First-principles data

* RhCo4 (#139): r²SCAN isotropic aggregate V_S 3.216 km/s, Θ_D (elastic) 472.0 K
* ordered Pt2ZnSi0.25Ge0.75 (#8): MACE-MPA-0 (machine-learned potential) isotropic aggregate V_S 1.654 km/s, Θ_D (elastic) 216.9 K
* ordered Mg0.2Cd0.8S0.6Te0.3Se0.1 (#6): PET-OMAD-S (machine-learned potential) isotropic aggregate V_S 1.776 km/s, Θ_D (elastic) 197.4 K
* BaAu2SiSe4 (#23): PBEsol isotropic aggregate V_S 1.183 km/s, Θ_D (elastic) 133.4 K
* Sc4Rh8Zn2CdGa (#139): PET-MAD-S 1.6 (machine-learned potential) isotropic aggregate V_S 2.886 km/s, Θ_D (elastic) 387.8 K
* HfTiAu2 (C2/m): MACE-MPA-0 (machine-learned potential) isotropic aggregate V_S 1.376 km/s, Θ_D (elastic) 175.7 K
* ScFeRuCP (#36): PET-OMat-S (machine-learned potential) isotropic aggregate V_S 3.423 km/s, Θ_D (elastic) 488.1 K
* Mo4Rh8CoNi3 (#8): MACE-MPA-0 (machine-learned potential) isotropic aggregate V_S 3.338 km/s, Θ_D (elastic) 464.9 K
* MgMnIn4Se5S3 (#1): PET-OMat-S (machine-learned potential) isotropic aggregate V_S 1.955 km/s, Θ_D (elastic) 223.4 K
* NaMg2AlSeS3 (#8): PBEsol isotropic aggregate V_S 2.321 km/s, Θ_D (elastic) 272.6 K
* Ir2SnPb7 (Cm): PET-MAD-S 1.6 (machine-learned potential) isotropic aggregate V_S 1.292 km/s, Θ_D (elastic) 144.2 K
* AgCdHgAlS4 (Ama2): PET-OMat-S (machine-learned potential) isotropic aggregate V_S 1.721 km/s, Θ_D (elastic) 199.3 K